DFT-PBEsol gives rhombohedral AuBa2IO2 (space group R-3m, #166) a lowest zone-centre optic mode frequency (negative when imaginary) of 41.95 cm-1, an average ε_∞ of 4.199, an isotropically averaged refractive index n(λ → ∞) of 2.049 and a double refraction (n_e − n_o) of 0.044.

DFT-PBEsol gives marcasite FeS2 (space group Pnnm) an electron effective mass m* of 1.47 m₀.

HSE03 gives hcp Li (space group P63/mmc, #194) a calculated band-gap energy of 0.0 eV. In the lab, Li (phase not stated) shows a band gap of 0 eV (a metal, no gap).

AM05 predicts that hexagonal AlNV2 (space group P63/mmc, #194) has an average DOS within approximately ±0.2 eV of the Fermi level of 0.670 states/eV per atom.

DFT-PBEsol predicts that tetragonal CoInMgZr (space group P42/mmc, #131) has a volume of 17 Å3/atom.

PET-OMat-S (machine-learned potential) gives monoclinic Ag3Au2Pd4 (space group C2/m, #12) (remark: without LO-TO splitting) a highest phonon wavenumber at q = 0 (without LO–TO splitting) of 174 cm-1.

rev-vdW-DF2 predicts that triclinic Cl2P (space group P-1, #2) has an electron effective mass m* of 1.24 m₀.

DFT (LDA) gives cubic AsCaRh (space group P213, #198) a volume of 21 Å3/atom.